Simulation summary

## the reaction H2* → 2 H* on Ir(111) precovered with 5.8 N per nm², 1.03 nm² cell
rev-vdW-DF2 results
remark: the saddle is mainly another motion than the bond's breaking
H-H distance in the transition state (breaking bond): 0.76 Å
magnitude of the transition state's imaginary frequency (rigid slab): 175 cm-1
net Bader charge on the adsorbate in the transition state: 0.02 e
zero-point correction to the forward barrier: 0.01 eV